Simulation summary

| formula | symmetry | system | theory | result |
|---|---|---|---|---|
| ordered Sc0.875Al0.125N | R-3m | - | r2SCAN | lattice parameter a 3.146 Å; length of lattice vector c 61.52 Å |
| TlCrVI6 | P312 | - | PBEsol | lattice parameter a 7.098 Å; length of lattice vector c 7.474 Å; ρ_calc 5.442 g/cc; avg. NN distance rNN 2.803 Å; minimum distance between any two atoms 2.726 Å |
| TaNb2Si2 | P4/mbm | - | r2SCAN | lattice parameter a 6.709 Å; length of lattice vector c 3.503 Å; ρ_calc 8.908 g/cc; avg. NN distance rNN 2.531 Å; minimum distance between any two atoms 2.420 Å |
| Sc4Sb3Se | Cmmm | point defect Sn_Sb (site 1 of 2), 1 in every 12 substituted | r2SCAN | lattice parameter a 8.206 Å; b-axis lattice constant 11.57 Å; length of lattice vector c 4.086 Å; mean dopant-site bond length (CN = 6) 2.910 Å; relative change in volume per atom 0.175 % |